Relaxed structures from a DFT study of Mg substituting for Al at the Σ5 (310)[001] symmetric tilt grain boundary in L12 Al3Sc

They can include metastable forms and reference structures, such as a clean host or a free molecule. Learned potentials proposed many of the starting structures, and made any amorphous part.

A periodic cell (Al131MgSc44), relaxed in r2SCAN with the first 24 atoms held:
176
Lattice="8.1732 0 0 4.0866 12.923 0 0 0 29.1493" pbc="T T T"
Al 3.065 8.679 0.652
Al 7.152 8.679 0.652
Al 3.065 2.18 0.864
Al 7.152 2.18 0.864
Al 1.022 0.281 1.239
Al 5.108 0.281 1.239
Al 5.108 6.674 1.205
Al 9.195 6.674 1.205
Al 3.065 4.714 1.862
Al 7.152 4.714 1.862
Sc 7.152 11.267 1.947
Sc 11.238 11.267 1.947
Al 3.065 8.885 27.265
Al 7.152 8.885 27.265
Al 3.065 2.257 27.366
Al 7.152 2.257 27.366
Sc 5.108 10.694 28.375
Sc 9.195 10.694 28.375
Al 7.152 12.734 28.604
Al 11.238 12.734 28.604
Sc 5.108 3.984 28.725
Sc 9.195 3.984 28.725
Al 3.065 6.12 28.768
Al 7.152 6.12 28.768
Al 5.108 9.314 2.431
Al 9.195 9.314 2.432
Al 1.022 2.922 2.503
Al 5.109 2.922 2.503
Sc 3.065 7.362 3.216
Sc 7.152 7.362 3.216
Al 3.065 0.924 3.254
Al 7.152 0.924 3.254
Al 5.108 5.434 3.85
Al 9.195 5.434 3.85
Al 5.108 11.913 3.849
Al 9.194 11.913 3.849
Sc 3.066 3.524 4.535
Sc 7.152 3.524 4.536
Al 7.151 9.955 4.488
Al 11.238 9.955 4.488
Al 5.108 8.022 5.146
Al 9.195 8.023 5.145
Al 1.022 1.571 5.15
Al 5.109 1.571 5.15
Al 3.064 6.09 5.811
Al 7.151 6.09 5.811
Sc 7.151 12.552 5.786
Sc 11.237 12.551 5.786
Al 5.107 10.606 6.435
Al 9.195 10.606 6.435
Al 5.108 4.16 6.466
Al 9.194 4.16 6.466
Al 3.064 2.213 7.104
Al 7.151 2.212 7.107
Sc 3.064 8.666 7.105
Sc 7.15 8.667 7.106
Al 1.019 0.277 7.73
Al 5.108 0.278 7.73
Al 5.107 6.733 7.741
Al 9.194 6.733 7.741
Sc 3.063 4.797 8.415
Sc 7.15 4.797 8.415
Al 7.15 11.255 8.366
Al 11.237 11.255 8.369
Al 5.105 9.304 9.043
Al 9.195 9.304 9.043
Al 1.019 2.857 9.058
Al 5.108 2.857 9.058
Sc 3.063 0.904 9.662
Sc 7.15 0.902 9.677
Al 3.064 7.374 9.74
Al 7.15 7.371 9.736
Al 5.107 11.909 10.301
Al 9.192 11.909 10.301
Al 5.106 5.481 10.355
Al 9.192 5.481 10.355
Sc 7.15 9.966 10.907
Sc 11.236 9.972 10.914
Al 3.063 3.455 11.004
Al 7.15 3.456 11.005
Al 1.028 1.541 11.635
Al 5.101 1.541 11.635
Al 5.106 8.076 11.764
Al 9.193 8.076 11.764
Al 7.149 12.496 12.301
Al 11.236 12.492 12.339
Sc 3.064 6.038 12.357
Sc 7.151 6.037 12.357
Al 5.105 4.059 12.683
Al 9.195 4.059 12.683
Al 5.112 10.68 12.8
Al 9.188 10.68 12.8
Sc 3.063 2.265 13.78
Sc 7.15 2.261 13.768
Al 1.062 0.221 14.003
Al 5.064 0.222 14.002
Sc 7.151 8.919 14.147
Al 5.106 6.799 14.187
Al 9.198 6.799 14.187
Sc 3.064 8.948 14.164
Al 5.108 4.245 15.224
Al 9.197 4.245 15.224
Al 5.155 10.7 15.45
Al 9.145 10.7 15.45
Mg 11.238 12.578 15.738
Al 3.066 6.248 15.782
Al 7.152 6.243 15.779
Al 7.152 12.64 15.829
Al 5.117 8.176 16.446
Al 9.189 8.176 16.447
Sc 1.052 1.671 16.524
Sc 5.077 1.672 16.525
Al 3.065 3.62 17.015
Al 7.152 3.589 16.996
Al 7.15 9.983 17.107
Al 11.237 9.957 17.065
Sc 5.112 5.55 17.797
Sc 9.192 5.55 17.797
Al 5.119 11.992 17.833
Al 9.182 11.992 17.833
Al 3.065 1.014 18.439
Al 7.152 1.014 18.419
Al 3.065 7.477 18.428
Al 7.152 7.476 18.431
Al 1.02 2.964 19.07
Al 5.112 2.965 19.07
Sc 5.106 9.39 19.121
Sc 9.196 9.391 19.121
Al 3.065 4.898 19.727
Al 7.152 4.896 19.728
Al 7.151 11.347 19.735
Al 11.237 11.35 19.724
Sc 1.022 0.369 20.369
Sc 5.109 0.369 20.369
Al 5.107 6.83 20.394
Al 9.197 6.83 20.395
Al 3.064 2.316 21.015
Al 7.151 2.315 21.012
Al 7.152 8.764 21.05
Al 3.065 8.764 21.05
Sc 5.109 4.258 21.687
Sc 9.195 4.258 21.687
Al 5.106 10.709 21.688
Al 9.198 10.709 21.688
Al 3.065 6.194 22.322
Al 7.152 6.194 22.321
Al 7.152 12.647 22.311
Al 11.239 12.645 22.31
Al 1.022 1.671 22.947
Al 5.108 1.671 22.947
Sc 5.109 8.13 23
Sc 9.196 8.13 23
Al 3.065 3.623 23.621
Al 7.152 3.623 23.621
Al 7.153 10.071 23.644
Al 11.239 10.07 23.645
Al 5.109 5.559 24.321
Al 9.195 5.558 24.321
Sc 5.109 12.025 24.252
Sc 9.195 12.025 24.252
Al 3.066 1.02 24.881
Al 7.152 1.019 24.879
Al 3.067 7.453 24.941
Al 7.153 7.454 24.941
Sc 1.022 2.961 25.487
Sc 5.108 2.961 25.487
Al 5.108 9.481 25.592
Al 9.195 9.481 25.591
Al 7.151 11.399 26.228
Al 11.238 11.399 26.227
Al 3.066 4.858 26.342
Al 7.152 4.858 26.341
Al 1.022 0.444 26.897
Al 5.108 0.444 26.897
Sc 5.108 6.898 26.943
Sc 9.195 6.897 26.943

A periodic cell (Al131MgSc44), relaxed in r2SCAN with the first 24 atoms held:
176
Lattice="8.1732 0 0 4.0866 12.923 0 0 0 29.1493" pbc="T T T"
Al 3.065 8.679 0.652
Al 7.152 8.679 0.652
Al 3.065 2.18 0.864
Al 7.152 2.18 0.864
Al 1.022 0.281 1.239
Al 5.108 0.281 1.239
Al 5.108 6.674 1.205
Al 9.195 6.674 1.205
Al 3.065 4.714 1.862
Al 7.152 4.714 1.862
Sc 7.152 11.267 1.947
Sc 11.238 11.267 1.947
Al 3.065 8.885 27.265
Al 7.152 8.885 27.265
Al 3.065 2.257 27.366
Al 7.152 2.257 27.366
Sc 5.108 10.694 28.375
Sc 9.195 10.694 28.375
Al 7.152 12.734 28.604
Al 11.238 12.734 28.604
Sc 5.108 3.984 28.725
Sc 9.195 3.984 28.725
Al 3.065 6.12 28.768
Al 7.152 6.12 28.768
Al 5.108 9.312 2.43
Al 9.195 9.312 2.43
Al 1.022 2.919 2.502
Al 5.109 2.919 2.502
Sc 3.065 7.357 3.214
Sc 7.152 7.357 3.214
Al 3.065 0.921 3.254
Al 7.152 0.921 3.253
Al 5.108 5.429 3.848
Al 9.195 5.429 3.849
Al 5.107 11.909 3.848
Al 9.194 11.908 3.849
Sc 3.065 3.518 4.534
Sc 7.152 3.518 4.535
Al 7.151 9.949 4.485
Al 11.237 9.949 4.485
Al 5.108 8.015 5.142
Al 9.195 8.014 5.143
Al 1.022 1.565 5.15
Al 5.108 1.565 5.15
Al 3.064 6.081 5.81
Al 7.151 6.08 5.81
Sc 7.15 12.544 5.784
Sc 11.237 12.544 5.784
Al 5.107 10.598 6.429
Al 9.194 10.597 6.43
Al 5.107 4.15 6.465
Al 9.194 4.149 6.466
Al 3.063 2.203 7.106
Al 7.151 2.203 7.106
Sc 3.064 8.655 7.1
Sc 7.149 8.655 7.1
Al 1.02 0.27 7.728
Al 5.106 0.268 7.729
Al 5.107 6.718 7.737
Al 9.193 6.719 7.736
Sc 3.063 4.782 8.415
Sc 7.149 4.782 8.415
Al 7.151 11.245 8.361
Al 11.235 11.245 8.362
Al 5.106 9.288 9.033
Al 9.193 9.29 9.032
Al 1.019 2.844 9.063
Al 5.106 2.843 9.061
Sc 3.062 0.892 9.671
Sc 7.149 0.892 9.67
Al 3.062 7.354 9.732
Al 7.151 7.353 9.732
Al 5.105 11.899 10.296
Al 9.192 11.895 10.3
Al 5.105 5.462 10.357
Al 9.192 5.462 10.354
Sc 7.143 9.951 10.892
Sc 11.242 9.952 10.893
Al 3.064 3.437 11.011
Al 7.149 3.437 11.011
Al 1.02 1.514 11.649
Al 5.107 1.519 11.647
Al 5.106 8.05 11.75
Al 9.192 8.057 11.747
Al 7.151 12.47 12.319
Al 11.234 12.47 12.319
Sc 3.057 6.02 12.358
Sc 7.156 6.021 12.357
Al 5.107 4.043 12.691
Al 9.193 4.037 12.684
Al 9.192 10.642 12.755
Al 5.106 10.668 12.779
Sc 3.06 2.234 13.794
Sc 7.152 2.234 13.795
Al 1.019 0.192 14.037
Al 5.106 0.207 14.021
Sc 3.108 8.898 14.115
Sc 7.106 8.899 14.114
Al 5.108 6.764 14.187
Al 9.195 6.814 14.188
Al 5.109 4.223 15.233
Al 9.196 4.244 15.222
Al 5.106 10.739 15.43
Mg 9.193 10.75 15.447
Al 3.064 6.241 15.778
Al 7.153 6.241 15.779
Al 7.124 12.677 15.848
Al 11.265 12.678 15.849
Al 5.109 8.2 16.432
Al 9.198 8.186 16.447
Sc 5.107 1.648 16.529
Sc 1.021 1.674 16.533
Al 3.065 3.612 17.008
Al 7.151 3.612 17.008
Al 7.116 10.003 17.105
Al 11.271 10.002 17.105
Sc 5.109 5.562 17.793
Sc 9.195 5.567 17.792
Al 5.108 12.013 17.841
Al 9.194 12.028 17.868
Al 3.063 1.031 18.443
Al 7.154 1.032 18.444
Al 3.069 7.493 18.428
Al 7.148 7.494 18.427
Al 1.022 2.983 19.072
Al 5.109 2.98 19.072
Sc 5.107 9.408 19.123
Sc 9.194 9.416 19.097
Al 3.064 4.915 19.727
Al 7.151 4.914 19.727
Al 7.149 11.365 19.74
Al 11.239 11.365 19.74
Sc 1.022 0.391 20.382
Sc 5.109 0.391 20.381
Al 5.109 6.844 20.392
Al 9.195 6.848 20.39
Al 3.065 2.334 21.02
Al 7.15 2.334 21.02
Al 3.063 8.777 21.045
Al 7.153 8.778 21.045
Sc 5.108 4.274 21.689
Sc 9.195 4.271 21.687
Al 5.108 10.722 21.691
Al 9.195 10.721 21.686
Al 3.065 6.207 22.32
Al 7.152 6.207 22.32
Al 7.151 12.657 22.316
Al 11.239 12.658 22.316
Al 1.021 1.685 22.952
Al 5.108 1.684 22.951
Sc 5.109 8.141 22.999
Sc 9.195 8.141 22.999
Al 3.065 3.635 23.623
Al 7.152 3.635 23.624
Al 7.152 10.08 23.645
Al 11.239 10.08 23.646
Al 5.108 5.568 24.32
Al 9.195 5.568 24.321
Sc 5.109 12.033 24.253
Sc 9.195 12.033 24.254
Al 3.066 1.027 24.882
Al 7.152 1.027 24.883
Al 3.067 7.461 24.941
Al 7.153 7.46 24.941
Sc 1.022 2.969 25.49
Sc 5.108 2.969 25.489
Al 5.108 9.486 25.592
Al 9.195 9.486 25.592
Al 7.151 11.402 26.228
Al 11.237 11.402 26.228
Al 3.065 4.862 26.341
Al 7.152 4.863 26.341
Al 1.021 0.447 26.899
Al 5.108 0.447 26.899
Sc 5.108 6.9 26.943
Sc 9.195 6.9 26.944

A periodic cell (Al131MgSc44), relaxed in r2SCAN with the first 24 atoms held:
176
Lattice="8.1732 0 0 4.0866 12.923 0 0 0 29.1493" pbc="T T T"
Al 3.065 8.679 0.652
Al 7.152 8.679 0.652
Al 3.065 2.18 0.864
Al 7.152 2.18 0.864
Al 1.022 0.281 1.239
Al 5.108 0.281 1.239
Al 5.108 6.674 1.205
Al 9.195 6.674 1.205
Al 3.065 4.714 1.862
Al 7.152 4.714 1.862
Sc 7.152 11.267 1.947
Sc 11.238 11.267 1.947
Al 3.065 8.885 27.265
Al 7.152 8.885 27.265
Al 3.065 2.257 27.366
Al 7.152 2.257 27.366
Sc 5.108 10.694 28.375
Sc 9.195 10.694 28.375
Al 7.152 12.734 28.604
Al 11.238 12.734 28.604
Sc 5.108 3.984 28.725
Sc 9.195 3.984 28.725
Al 3.065 6.12 28.768
Al 7.152 6.12 28.768
Al 5.108 9.314 2.43
Al 9.195 9.314 2.43
Al 1.022 2.922 2.502
Al 5.109 2.922 2.502
Sc 3.065 7.362 3.214
Sc 7.152 7.362 3.214
Al 3.065 0.925 3.253
Al 7.152 0.925 3.253
Al 5.108 5.434 3.848
Al 9.195 5.434 3.848
Al 5.107 11.915 3.848
Al 9.194 11.914 3.848
Sc 3.066 3.524 4.534
Sc 7.152 3.524 4.534
Al 7.15 9.956 4.485
Al 11.237 9.956 4.485
Al 1.022 1.573 5.149
Al 5.108 1.573 5.149
Al 5.108 8.023 5.142
Al 9.195 8.023 5.142
Al 3.064 6.09 5.808
Al 7.151 6.09 5.809
Sc 7.15 12.554 5.784
Sc 11.237 12.554 5.784
Al 5.107 10.609 6.43
Al 9.194 10.609 6.43
Al 5.108 4.16 6.465
Al 9.194 4.16 6.465
Al 3.064 2.215 7.106
Al 7.15 2.214 7.106
Sc 3.063 8.669 7.098
Sc 7.15 8.669 7.098
Al 1.02 0.282 7.729
Al 5.106 0.282 7.729
Al 5.107 6.733 7.734
Al 9.193 6.733 7.734
Sc 3.063 4.797 8.416
Sc 7.149 4.796 8.416
Al 7.149 11.261 8.36
Al 11.236 11.259 8.362
Al 5.106 9.309 9.031
Al 9.193 9.309 9.031
Al 1.019 2.858 9.063
Al 5.106 2.858 9.062
Sc 3.062 0.908 9.671
Sc 7.149 0.906 9.672
Al 3.063 7.377 9.72
Al 7.15 7.376 9.726
Al 5.107 5.477 10.35
Al 9.19 5.476 10.35
Al 5.105 11.915 10.296
Al 9.193 11.915 10.296
Sc 7.149 9.978 10.893
Sc 11.236 9.968 10.901
Al 3.063 3.456 11.015
Al 7.149 3.453 11.015
Al 1.022 1.54 11.651
Al 5.105 1.54 11.65
Al 5.117 8.084 11.74
Al 9.181 8.085 11.74
Sc 7.15 6.042 12.334
Sc 3.063 6.064 12.319
Al 7.149 12.493 12.314
Al 11.235 12.485 12.316
Al 5.1 4.071 12.7
Al 9.2 4.071 12.7
Al 5.111 10.679 12.781
Al 9.187 10.679 12.78
Sc 3.063 2.246 13.805
Sc 7.149 2.237 13.793
Al 1.021 0.194 14.023
Al 5.104 0.194 14.023
Sc 3.064 8.966 14.125
Sc 7.151 8.952 14.138
Al 5.128 6.802 14.155
Al 9.176 6.803 14.155
Al 5.182 4.215 15.246
Al 9.123 4.214 15.246
Al 5.107 10.743 15.438
Al 9.193 10.742 15.437
Mg 3.065 6.177 15.755
Al 7.152 6.24 15.776
Al 7.151 12.626 15.805
Al 11.237 12.625 15.807
Al 5.134 8.2 16.43
Al 9.172 8.201 16.43
Sc 1.018 1.624 16.529
Sc 5.111 1.625 16.529
Al 3.065 3.581 17.02
Al 7.151 3.571 17.044
Al 7.151 9.99 17.08
Al 11.237 9.97 17.072
Sc 5.141 5.542 17.823
Sc 9.162 5.543 17.823
Al 5.103 11.985 17.839
Al 9.199 11.986 17.838
Al 3.065 0.997 18.433
Al 7.152 0.997 18.436
Al 3.066 7.473 18.427
Al 7.152 7.487 18.437
Al 1.027 2.953 19.075
Al 5.105 2.953 19.075
Sc 5.107 9.397 19.119
Sc 9.195 9.396 19.118
Al 3.064 4.896 19.726
Al 7.151 4.894 19.747
Al 7.151 11.343 19.738
Al 11.238 11.343 19.737
Sc 1.023 0.364 20.37
Sc 5.108 0.364 20.37
Al 5.107 6.832 20.399
Al 9.197 6.832 20.399
Al 3.064 2.313 21.018
Al 7.151 2.311 21.019
Al 3.065 8.765 21.051
Al 7.152 8.765 21.052
Sc 5.107 4.257 21.69
Sc 9.197 4.257 21.69
Al 5.111 10.709 21.69
Al 9.193 10.709 21.69
Al 3.065 6.192 22.326
Al 7.152 6.193 22.329
Al 7.152 12.645 22.314
Al 11.239 12.644 22.313
Al 1.021 1.67 22.949
Al 5.11 1.67 22.949
Sc 5.108 8.13 23.003
Sc 9.197 8.13 23.003
Al 3.065 3.623 23.624
Al 7.152 3.622 23.625
Al 7.153 10.07 23.647
Al 11.239 10.07 23.646
Al 5.108 5.558 24.323
Al 9.195 5.558 24.323
Sc 5.109 12.024 24.254
Sc 9.196 12.024 24.254
Al 3.066 1.018 24.882
Al 7.153 1.019 24.882
Al 3.067 7.452 24.943
Al 7.153 7.452 24.942
Sc 1.022 2.961 25.488
Sc 5.108 2.961 25.488
Al 5.108 9.48 25.593
Al 9.195 9.48 25.592
Al 7.151 11.399 26.229
Al 11.238 11.399 26.229
Al 3.065 4.857 26.344
Al 7.152 4.857 26.342
Al 1.022 0.444 26.899
Al 5.108 0.444 26.899
Sc 5.108 6.897 26.944
Sc 9.195 6.897 26.944

A periodic cell (Al131MgSc44), relaxed in r2SCAN with the first 24 atoms held:
176
Lattice="8.1732 0 0 4.0866 12.923 0 0 0 29.1493" pbc="T T T"
Al 3.065 8.679 0.652
Al 7.152 8.679 0.652
Al 3.065 2.18 0.864
Al 7.152 2.18 0.864
Al 1.022 0.281 1.239
Al 5.108 0.281 1.239
Al 5.108 6.674 1.205
Al 9.195 6.674 1.205
Al 3.065 4.714 1.862
Al 7.152 4.714 1.862
Sc 7.152 11.267 1.947
Sc 11.238 11.267 1.947
Al 3.065 8.885 27.265
Al 7.152 8.885 27.265
Al 3.065 2.257 27.366
Al 7.152 2.257 27.366
Sc 5.108 10.694 28.375
Sc 9.195 10.694 28.375
Al 7.152 12.734 28.604
Al 11.238 12.734 28.604
Sc 5.108 3.984 28.725
Sc 9.195 3.984 28.725
Al 3.065 6.12 28.768
Al 7.152 6.12 28.768
Al 5.108 9.311 2.432
Al 9.195 9.311 2.432
Al 1.022 2.918 2.503
Al 5.109 2.918 2.502
Sc 3.065 7.355 3.216
Sc 7.152 7.356 3.217
Al 3.066 0.919 3.256
Al 7.153 0.919 3.256
Al 5.108 5.427 3.851
Al 9.195 5.427 3.85
Al 5.108 11.905 3.852
Al 9.195 11.905 3.852
Sc 3.066 3.515 4.535
Sc 7.153 3.516 4.535
Al 7.151 9.947 4.489
Al 11.237 9.946 4.489
Al 5.108 8.011 5.147
Al 9.195 8.011 5.147
Al 1.022 1.561 5.153
Al 5.109 1.561 5.153
Al 3.065 6.076 5.813
Al 7.151 6.076 5.814
Sc 7.151 12.539 5.789
Sc 11.237 12.539 5.791
Al 5.108 10.592 6.435
Al 9.195 10.592 6.435
Al 5.109 4.145 6.468
Al 9.194 4.145 6.468
Al 3.065 2.198 7.107
Al 7.151 2.199 7.104
Sc 3.064 8.651 7.108
Sc 7.15 8.651 7.105
Al 1.021 0.262 7.735
Al 5.107 0.262 7.735
Al 5.108 6.711 7.742
Al 9.194 6.711 7.742
Sc 3.063 4.772 8.419
Sc 7.15 4.774 8.421
Al 7.15 11.239 8.37
Al 11.237 11.236 8.379
Al 5.109 9.282 9.04
Al 9.191 9.282 9.04
Al 1.02 2.837 9.067
Al 5.107 2.837 9.068
Sc 3.063 0.887 9.67
Sc 7.15 0.893 9.66
Al 3.064 7.335 9.733
Al 7.15 7.343 9.742
Al 5.104 11.886 10.312
Al 9.195 11.887 10.312
Al 5.107 5.453 10.361
Al 9.192 5.452 10.362
Sc 7.15 9.94 10.902
Sc 11.237 9.902 10.907
Al 3.063 3.432 11.016
Al 7.15 3.421 11.025
Al 1.025 1.513 11.663
Al 5.104 1.513 11.663
Al 5.121 8.039 11.757
Al 9.179 8.039 11.757
Al 7.15 12.483 12.303
Sc 3.064 6.024 12.364
Sc 7.15 6.004 12.376
Mg 11.237 12.434 12.401
Al 5.101 4.038 12.691
Al 9.199 4.037 12.691
Al 5.149 10.627 12.79
Al 9.15 10.627 12.79
Sc 3.063 2.263 13.82
Sc 7.15 2.281 13.852
Al 1.077 0.213 14.06
Al 5.05 0.214 14.06
Sc 3.064 8.954 14.138
Al 5.106 6.806 14.193
Al 9.197 6.806 14.194
Sc 7.15 8.915 14.157
Al 5.11 4.259 15.229
Al 9.197 4.259 15.229
Al 5.114 10.748 15.429
Al 9.185 10.748 15.428
Al 3.066 6.263 15.782
Al 7.152 6.252 15.781
Al 11.239 12.675 15.781
Al 7.152 12.664 15.85
Al 5.108 8.217 16.435
Al 9.198 8.217 16.435
Sc 1.025 1.687 16.541
Sc 5.106 1.687 16.541
Al 3.065 3.631 17.012
Al 7.152 3.629 17.013
Al 7.151 10.013 17.078
Al 11.237 10.022 17.064
Sc 5.108 5.579 17.797
Sc 9.196 5.579 17.797
Al 5.1 12.019 17.825
Al 9.202 12.018 17.825
Al 3.066 1.035 18.436
Al 7.152 1.034 18.431
Al 3.065 7.507 18.426
Al 7.152 7.505 18.428
Al 1.024 2.991 19.074
Al 5.109 2.99 19.074
Sc 5.107 9.42 19.107
Sc 9.195 9.42 19.107
Al 3.065 4.924 19.729
Al 7.151 4.923 19.728
Al 7.151 11.37 19.728
Al 11.237 11.369 19.728
Sc 1.022 0.39 20.364
Sc 5.11 0.39 20.364
Al 5.109 6.854 20.392
Al 9.195 6.854 20.392
Al 3.065 2.335 21.018
Al 7.151 2.336 21.015
Al 3.065 8.784 21.043
Al 7.151 8.784 21.045
Sc 5.109 4.278 21.687
Sc 9.195 4.278 21.687
Al 5.109 10.727 21.683
Al 9.194 10.727 21.683
Al 3.065 6.212 22.32
Al 7.152 6.213 22.319
Al 7.152 12.662 22.308
Al 11.239 12.661 22.308
Al 1.022 1.685 22.946
Al 5.109 1.685 22.946
Sc 5.109 8.146 22.997
Sc 9.196 8.146 22.997
Al 3.065 3.636 23.621
Al 7.152 3.636 23.621
Al 7.152 10.083 23.642
Al 11.239 10.084 23.643
Sc 5.108 12.035 24.25
Sc 9.195 12.035 24.25
Al 5.108 5.57 24.319
Al 9.195 5.57 24.319
Al 3.066 1.028 24.878
Al 7.152 1.028 24.878
Al 3.067 7.463 24.939
Al 7.153 7.463 24.939
Sc 1.022 2.969 25.487
Sc 5.109 2.969 25.487
Al 5.108 9.488 25.591
Al 9.195 9.488 25.59
Al 7.151 11.404 26.227
Al 11.237 11.404 26.227
Al 3.065 4.863 26.34
Al 7.152 4.863 26.34
Al 1.022 0.447 26.897
Al 5.108 0.448 26.897
Sc 5.108 6.901 26.943
Sc 9.195 6.901 26.943

A periodic cell (Al131MgSc44), relaxed in r2SCAN with the first 24 atoms held:
176
Lattice="8.1732 0 0 4.0866 12.923 0 0 0 29.1493" pbc="T T T"
Al 3.065 8.679 0.652
Al 7.152 8.679 0.652
Al 3.065 2.18 0.864
Al 7.152 2.18 0.864
Al 1.022 0.281 1.239
Al 5.108 0.281 1.239
Al 5.108 6.674 1.205
Al 9.195 6.674 1.205
Al 3.065 4.714 1.862
Al 7.152 4.714 1.862
Sc 7.152 11.267 1.947
Sc 11.238 11.267 1.947
Al 3.065 8.885 27.265
Al 7.152 8.885 27.265
Al 3.065 2.257 27.366
Al 7.152 2.257 27.366
Sc 5.108 10.694 28.375
Sc 9.195 10.694 28.375
Al 7.152 12.734 28.604
Al 11.238 12.734 28.604
Sc 5.108 3.984 28.725
Sc 9.195 3.984 28.725
Al 3.065 6.12 28.768
Al 7.152 6.12 28.768
Al 5.108 9.312 2.43
Al 9.195 9.312 2.43
Al 1.022 2.92 2.502
Al 5.109 2.92 2.501
Sc 3.065 7.358 3.215
Sc 7.152 7.358 3.215
Al 3.065 0.921 3.253
Al 7.152 0.921 3.253
Al 5.108 5.43 3.848
Al 9.195 5.43 3.848
Al 5.107 11.909 3.848
Al 9.194 11.909 3.848
Sc 3.066 3.519 4.533
Sc 7.152 3.519 4.533
Al 7.151 9.95 4.485
Al 11.237 9.95 4.485
Al 1.022 1.566 5.148
Al 5.109 1.566 5.148
Al 5.108 8.016 5.143
Al 9.195 8.016 5.143
Al 3.064 6.082 5.809
Al 7.151 6.082 5.809
Sc 7.15 12.546 5.783
Sc 11.237 12.546 5.783
Al 5.107 10.599 6.43
Al 9.194 10.599 6.43
Al 5.108 4.152 6.464
Al 9.194 4.152 6.464
Al 3.064 2.205 7.102
Al 7.151 2.204 7.103
Sc 3.063 8.657 7.101
Sc 7.15 8.657 7.101
Al 1.019 0.27 7.726
Al 5.107 0.27 7.725
Al 5.106 6.721 7.737
Al 9.193 6.722 7.737
Sc 3.063 4.785 8.414
Sc 7.149 4.785 8.414
Al 7.149 11.247 8.358
Al 11.236 11.246 8.361
Al 5.105 9.292 9.035
Al 9.193 9.292 9.034
Al 1.018 2.846 9.058
Al 5.107 2.846 9.058
Sc 3.063 0.896 9.662
Sc 7.149 0.892 9.668
Al 3.063 7.358 9.733
Al 7.15 7.357 9.732
Al 5.106 11.9 10.292
Al 9.191 11.9 10.292
Al 5.105 5.464 10.354
Al 9.192 5.464 10.354
Sc 7.149 9.956 10.892
Sc 11.236 9.957 10.902
Al 3.063 3.441 11.006
Al 7.149 3.438 11.007
Al 1.02 1.521 11.639
Al 5.107 1.521 11.639
Al 5.108 8.059 11.753
Al 9.19 8.059 11.753
Al 7.149 12.484 12.294
Al 11.235 12.472 12.319
Sc 3.063 6.022 12.353
Sc 7.15 6.019 12.352
Al 5.108 4.039 12.684
Al 9.192 4.039 12.684
Al 5.118 10.665 12.773
Al 9.18 10.665 12.773
Sc 3.062 2.239 13.788
Sc 7.149 2.224 13.789
Al 1.035 0.196 14.012
Al 5.089 0.196 14.013
Sc 3.064 8.93 14.105
Sc 7.15 8.924 14.127
Al 5.109 6.792 14.181
Al 9.194 6.792 14.181
Al 5.106 4.241 15.222
Al 9.198 4.241 15.223
Al 5.13 10.749 15.416
Al 9.172 10.748 15.416
Al 3.066 6.279 15.788
Al 7.152 6.251 15.777
Al 11.237 12.648 15.758
Al 7.151 12.652 15.827
Al 5.132 8.2 16.427
Al 9.175 8.2 16.428
Sc 1.018 1.66 16.516
Sc 5.11 1.661 16.517
Al 3.065 3.611 17.001
Al 7.152 3.61 17.006
Al 7.151 10.005 17.089
Mg 11.237 10.044 17.108
Sc 5.108 5.562 17.79
Sc 9.195 5.562 17.791
Al 5.137 12.009 17.84
Al 9.166 12.009 17.839
Al 3.065 1.028 18.43
Al 7.152 1.01 18.426
Al 3.065 7.491 18.43
Al 7.152 7.484 18.426
Al 1.018 2.975 19.065
Al 5.114 2.976 19.065
Sc 5.139 9.399 19.143
Sc 9.163 9.399 19.143
Al 3.064 4.906 19.724
Al 7.151 4.906 19.725
Al 11.237 11.358 19.745
Al 7.151 11.368 19.751
Sc 1.023 0.389 20.374
Sc 5.108 0.389 20.374
Al 5.108 6.835 20.395
Al 9.195 6.836 20.396
Al 3.064 2.329 21.015
Al 7.151 2.329 21.013
Al 3.065 8.774 21.048
Al 7.152 8.769 21.066
Sc 5.107 4.266 21.688
Sc 9.196 4.266 21.688
Al 5.106 10.722 21.695
Al 9.197 10.722 21.695
Al 3.065 6.201 22.323
Al 7.152 6.2 22.325
Al 7.152 12.657 22.316
Al 11.239 12.658 22.314
Al 1.023 1.682 22.95
Al 5.107 1.682 22.95
Sc 5.107 8.137 23.002
Sc 9.197 8.137 23.002
Al 3.066 3.632 23.624
Al 7.152 3.63 23.622
Al 7.152 10.078 23.65
Al 11.239 10.077 23.648
Al 5.108 5.564 24.322
Al 9.195 5.564 24.322
Sc 5.107 12.032 24.255
Sc 9.197 12.032 24.256
Al 3.066 1.025 24.882
Al 7.153 1.025 24.882
Al 3.067 7.456 24.943
Al 7.153 7.457 24.944
Sc 1.021 2.966 25.489
Sc 5.109 2.966 25.489
Al 5.108 9.485 25.593
Al 9.195 9.485 25.593
Al 7.151 11.402 26.229
Al 11.238 11.402 26.229
Al 3.065 4.861 26.342
Al 7.152 4.862 26.342
Al 1.021 0.446 26.899
Al 5.109 0.447 26.899
Sc 5.108 6.899 26.946
Sc 9.195 6.899 26.945
